First-principles data

We ran r²SCAN+rVV10 on a short-circuited Ru(0001)/Hf$_{0.5}$Zr$_{0.5}$O$_{2}$(111)/Ru(0001) capacitor with a polar Pca2_1 film (6 cation planes thick, ordered alloy, hcp Ru strained to fit the film, abrupt single-domain model, polarization counted from cubic fluorite, with Ge in place of all the outermost cations at its top interface, polarized away from the top interface, planes counted from the interface that the polarization points away from) (remark: not checked against measurements) and found that its mean net Bader charge on the cations of cation layer 1 is 2.08 e, its mean net Bader charge on the cations of cation layer 2 is 2.67 e, its mean net Bader charge on the cations of cation layer 3 is 2.67 e, its mean net Bader charge on the cations of cation layer 4 is 2.67 e, its mean net Bader charge on the cations of cation layer 5 is 2.67 e and its mean net Bader charge on the cations of cation layer 6 is 2.53 e.